Task: estimate the MS2 result for NbRuC (P3m1, no. 156).
Answer: calculated electronic band gap 0.00 eV

Task: estimate the vdW-DF3-opt1 result for LaBr2 (R3m) (+1.2% biaxial strain in the (0001) plane).
Answer: calculated electronic band gap 0.00 eV

Task: estimate the r2SCANh result for GaIn<sub>3</sub>PAs<sub>3</sub> (Cm, no. 8).
Answer: calculated direct band gap 0.737 eV

Task: estimate the r²SCAN result for Ca<sub>2</sub>Pt<sub>3</sub>Sb (R-3m, no. 166).
Answer: V/N 19.9 Å^3/atom

Q: What does r²SCAN give for KHIBr (P6<sub>3</sub>mc, no. 186)?
A: The orientationally averaged effective hole mass (harmonic average) is 2.345 m_e, the ω<sub>max</sub>(Γ) of the simulation cell is 1438 cm^-1 and the KHBr<sub>2</sub>–KHI<sub>2</sub> mixing energy (P63/mmc endmembers as reference) is 2.077 meV/atom.

Q: What does HISS+SOC give for tetragonal VIr?
A: The density of electronic states g(E) within roughly 0.2 eV on either side of the Fermi level is 0.738 states/eV per atom and the mean Fermi velocity ⟨v<sub>F</sub>⟩ is 5.720 10⁵ m/s.

Q: What does PBEsol give for ZnCd<sub>3</sub>STe<sub>3</sub> (P3m1, no. 156)?
A: The VRH shear modulus G is 11.50 GPa, the E<sub>VRH</sub> is 31.74 GPa, the C<sub>11</sub> is 54.27 GPa, the C<sub>12</sub> is 39.43 GPa, the C<sub>13</sub> is 32.37 GPa and the C<sub>33</sub> is 83.86 GPa.

Q: What does rev-vdW-DF2 give for HfWSi (P4/nmm, no. 129)?
A: The density of electronic states g(E) within roughly 0.4 eV on either side of the Fermi level is 0.540 states/eV per atom.

Q: What does r²SCAN give for Cu6ZnGa (P-6m2)?
A: The formation energy is -0.09 eV atom⁻¹.

Q: What does r2SCAN+rVV10 give for PdGeS<sub>4</sub> (P2/m, no. 10) (at a pressure of 4 GPa)?
A: The minimum optical phonon frequency ω<sub>min</sub> at the Γ point (imaginary modes negative) is 128.6 cm^-1.

Task: estimate the BLYP result for Rb<sub>2</sub>MnCl<sub>4</sub>Br<sub>2</sub> (I4/mmm, no. 139).
Answer: formation energy -1.68 eV atom⁻¹

Q: What does TASK give for BeHg3Te4 (I-42m)?
A: The calculated electronic band gap is 0.88 eV.

Task: estimate the GFN1-xTB (tight binding) result for Pb<sub>3</sub>MgSe<sub>2</sub>Te<sub>2</sub> (R3m, no. 160) (remark: without LO-TO splitting).
Answer: highest optical phonon frequency at Γ 222 cm^-1

Q: What does r²SCAN give for WRuCoIr (Pmmm, no. 47)?
A: The V/N is 13.4 Å^3/atom.

Q: What does optB86b-vdW give for AuAsTe4 (C2/m) (+1.5% uniaxial strain along [100], other dimensions held)?
A: The density of electronic states g(E) within roughly 0.2 eV on either side of the Fermi level is 0.508 states/eV per atom.

Q: What does PBEsol give for TaW<sub>3</sub>Mo<sub>4</sub> (Pmmm, no. 47) (under biaxial strain of +1.5% in the (100) plane) (remark: without LO-TO splitting)?
A: The highest optical phonon frequency at Γ is 251 cm^-1.

Q: What does r²SCAN give for CsEuS<sub>2</sub> (P6<sub>3</sub>/mmc, no. 194)?
A: The formation energy is -1.86 eV atom⁻¹.

Q: What does PBEsol+D3(BJ) give for Cu2HgSiSe4 (I-42m) (-3% biaxial strain in the (001) plane)?
A: The V/N is 21.1 Å^3/atom.

Task: estimate the LDA result for In<sub>2</sub>GaPSb<sub>2</sub> (I-4m2, no. 119) (remark: doubtful: it includes the strain energy of another functional's geometry).
Answer: formation energy -0.11 eV atom⁻¹

Q: What does HSE06 give for Cs<sub>4</sub>Si<sub>2</sub>As<sub>3</sub>P (Cm, no. 8)?
A: The longitudinal wave speed c<sub>L</sub> in a polycrystal is 2.653 km s⁻¹, the polycrystalline transverse sound velocity is 1.485 km s⁻¹ and the elastic-constant Debye temperature T<sub>D</sub> is 149.4 K.

Task: estimate the PET-OMAD-S (machine-learned potential) result for TiFeTe (F-43m, no. 216).
Answer: VRH shear modulus G 57.91 GPa, E<sub>VRH</sub> 158.4 GPa, C<sub>11</sub> 298.6 GPa, C<sub>12</sub> 149.0 GPa, C<sub>44</sub> 48.77 GPa and Poisson's ratio (Hill) 0.367

Task: estimate the PET-OMat-S (machine-learned potential) result for Pb<sub>3</sub>S<sub>2</sub>BrCl (Cm, no. 8).
Answer: formation energy -0.83 eV atom⁻¹

Q: What does r2SCAN+D3(BJ) give for S (P3<sub>2</sub>21, no. 154) (ε_[0001] = +0.75%, uniaxial)?
A: The minimum optical phonon frequency ω<sub>min</sub> at the Γ point (imaginary modes negative) is 22.17 cm^-1.

Q: What does HSE06 give for Mn<sub>4</sub>Fe<sub>2</sub>AlPb (I4/mmm, no. 139)?
A: The calculated electronic band gap is 0.00 eV.